* CdBeO$_2$ (I$\bar{4}$2d, tetragonal): r²SCAN+rVV10 electron effective mass 0.35 electron masses